First-principles data

Ta2RhH2 [I4/mmm] / r2SCAN / density ρ: 14.34 g/cm^3 / decomposition energy ΔE$_{d}$ (compound minus competing phases): -4 meV per atom / cohesive energy: 5.53 eV/atom / density of states at the Fermi level: 0.27 per eV per atom
tetragonal PdS / r²SCAN+rVV10 / density ρ: 6.69 g/cm^3 / decomposition energy ΔE$_{d}$ (compound minus competing phases): -128 meV per atom / cohesive energy: 4.23 eV/atom [lab value: density 6.69 g/cm³ (vysotskite), cohesive energy 724 kJ/mol (heats of formation)]
hexagonal RbScO$_{2}$ [P6$_{3}$/mmc] / r2SCAN / density ρ: 4.61 g/cm^3 / decomposition energy ΔE$_{d}$ (compound minus competing phases): -27 meV per atom / cohesive energy: 5.55 eV/atom
ThCu4Zn2Al6 [Immm] / r²SCAN+rVV10 / density ρ: 6.62 g/cm^3 / decomposition energy ΔE$_{d}$ (compound minus competing phases): 6 meV per atom / cohesive energy: 4.05 eV/atom / density of states at the Fermi level: 0.24 per eV per atom
cubic Ca$_{6}$SnO$_{8}$ [Fm-3m] / r2SCAN / density ρ: 3.75 g/cm^3 / decomposition energy ΔE$_{d}$ (compound minus competing phases): 14 meV per atom / cohesive energy: 5.54 eV/atom
BaPtSb [P-6m2] / r2SCAN / density ρ: 8.42 g/cm^3 / decomposition energy ΔE$_{d}$ (compound minus competing phases): -65 meV per atom / cohesive energy: 4.51 eV/atom / density of states at the Fermi level: 0.59 per eV per atom
monoclinic CrVW$_{2}$O$_{8}$ [C2/m] / r²SCAN+U / density ρ: 7.67 g/cm^3 / decomposition energy ΔE$_{d}$ (compound minus competing phases): -2 meV per atom
Sr7ZnAl16Si16O64 [P1] / LDA / density ρ: 3.13 g/cm^3 / decomposition energy ΔE$_{d}$ (compound minus competing phases): 33 meV per atom
rhombohedral KSbTe$_{2}$ [R-3m] / r²SCAN+rVV10 / density ρ: 4.93 g/cm^3 / decomposition energy ΔE$_{d}$ (compound minus competing phases): -12 meV per atom / cohesive energy: 2.79 eV/atom
hexagonal MoNiP$_{2}$ [P6$_{3}$/mmc] / r2SCAN / density ρ: 6.72 g/cm^3 / decomposition energy ΔE$_{d}$ (compound minus competing phases): -31 meV per atom / cohesive energy: 4.89 eV/atom / density of states at the Fermi level: 0.26 per eV per atom
CsSbTe2 [R-3m] / r²SCAN+rVV10 / density ρ: 5.45 g/cm^3 / decomposition energy ΔE$_{d}$ (compound minus competing phases): 22 meV per atom / cohesive energy: 2.77 eV/atom
cubic SrTa$_{2}$O$_{6}$ [Pm-3] / r²SCAN+rVV10 / density ρ: 7.39 g/cm^3 / decomposition energy ΔE$_{d}$ (compound minus competing phases): 73 meV per atom / cohesive energy: 7.24 eV/atom
monoclinic Lu$_{2}$O$_{2}$(O$_{2}$) [C2/m] / r2SCAN / density ρ: 9.47 g/cm^3 / decomposition energy ΔE$_{d}$ (compound minus competing phases): 25 meV per atom / cohesive energy: 6.53 eV/atom
orthorhombic Cu$_{2}$GeSe$_{3}$ / r2SCAN / density ρ: 5.60 g/cm^3 / decomposition energy ΔE$_{d}$ (compound minus competing phases): 12 meV per atom / cohesive energy: 3.50 eV/atom / density of states at the Fermi level: 0.12 per eV per atom [lab value: density 5.57 g/cm³]
hexagonal V$_{8}$GaC$_{4}$ [P6$_{3}$/mmc] / r2SCAN / density ρ: 6.07 g/cm^3 / decomposition energy ΔE$_{d}$ (compound minus competing phases): 5 meV per atom / cohesive energy: 6.01 eV/atom / density of states at the Fermi level: 0.39 per eV per atom
alpha-LiAlO$_{2}$ / r²SCAN+rVV10 / density ρ: 3.45 g/cm^3 / decomposition energy ΔE$_{d}$ (compound minus competing phases): -89 meV per atom / cohesive energy: 5.78 eV/atom [lab value: density 3.41 g/cm³ (α)]
LuSnF7 [P21/c] / r2SCAN / density ρ: 5.60 g/cm^3 / decomposition energy ΔE$_{d}$ (compound minus competing phases): -67 meV per atom / cohesive energy: 5.00 eV/atom
monoclinic Zr$_{2}$Se$_{3}$ [C2/m] / r2SCAN / density ρ: 5.99 g/cm^3 / decomposition energy ΔE$_{d}$ (compound minus competing phases): 12 meV per atom / cohesive energy: 5.37 eV/atom / density of states at the Fermi level: 0.50 per eV per atom
Mg15CrSi8O32 [C2/m] / r²SCAN0 / density ρ: 3.70 g/cm^3 / decomposition energy ΔE$_{d}$ (compound minus competing phases): 62 meV per atom
tetragonal YHfSn [I4/mmm] / r2SCAN / density ρ: 8.25 g/cm^3 / decomposition energy ΔE$_{d}$ (compound minus competing phases): 47 meV per atom / cohesive energy: 5.18 eV/atom / density of states at the Fermi level: 0.58 per eV per atom
LiIn11(PF6)12 [P-3m1] / r2SCAN / density ρ: 3.52 g/cm^3 / decomposition energy ΔE$_{d}$ (compound minus competing phases): 45 meV per atom / cohesive energy: 4.01 eV/atom
cubic Sb$_{12}$SiO$_{20}$ [I23] / r2SCAN / density ρ: 6.13 g/cm^3 / decomposition energy ΔE$_{d}$ (compound minus competing phases): 69 meV per atom / cohesive energy: 4.27 eV/atom
Ta2CSe2 [P-3m1] / vdW-DF-cx / density ρ: 10.43 g/cm^3 / decomposition energy ΔE$_{d}$ (compound minus competing phases): -84 meV per atom / density of states at the Fermi level: 0.17 per eV per atom
monoclinic Cr(BF$_{4}$)F [C2/c] / r2SCAN / density ρ: 2.73 g/cm^3 / decomposition energy ΔE$_{d}$ (compound minus competing phases): 28 meV per atom / cohesive energy: 4.88 eV/atom
rhombohedral Ga$_{2}$S$_{3}$ [R-3c] / r²SCAN+rVV10 / density ρ: 4.35 g/cm^3 / decomposition energy ΔE$_{d}$ (compound minus competing phases): 154 meV per atom / cohesive energy: 3.72 eV/atom [lab value: Ga2S3 (Cc): cohesive energy 3.92 eV per atom (heats of formation); Ga2S3 (α, monoclinic, Cc): density 3.74 g/cm³]
tetragonal AgGa$_{5}$Se$_{4}$S$_{4}$ [P-4] / r2SCAN / density ρ: 4.60 g/cm^3 / decomposition energy ΔE$_{d}$ (compound minus competing phases): 15 meV per atom / cohesive energy: 3.48 eV/atom
Na2Si2H [C2/c] / r2SCAN / density ρ: 1.80 g/cm^3 / cohesive energy: 2.84 eV/atom
triclinic Sr$_{16}$Sc$_{7}$GaW$_{8}$O$_{48}$ [P-1] / HSE06 / density ρ: 6.53 g/cm^3 / decomposition energy ΔE$_{d}$ (compound minus competing phases): 18 meV per atom
Fe14GaAl [Cmmm] / r2SCAN / density ρ: 7.65 g/cm^3 / decomposition energy ΔE$_{d}$ (compound minus competing phases): 23 meV per atom / cohesive energy: 4.55 eV/atom / density of states at the Fermi level: 0.54 per eV per atom
orthorhombic MgPd$_{3}$ [Imm2] / r2SCAN / density ρ: 9.36 g/cm^3 / decomposition energy ΔE$_{d}$ (compound minus competing phases): 46 meV per atom / cohesive energy: 3.93 eV/atom / density of states at the Fermi level: 0.44 per eV per atom
trirutile-type MgTa$_{2}$O$_{6}$ / r2SCAN / density ρ: 7.82 g/cm^3 / decomposition energy ΔE$_{d}$ (compound minus competing phases): -43 meV per atom / cohesive energy: 6.96 eV/atom
Sc14Zr21N28S [R-3], no spin / r2SCAN / density ρ: 5.86 g/cm^3 / cohesive energy: 6.74 eV/atom / density of states at the Fermi level: 0.39 per eV per atom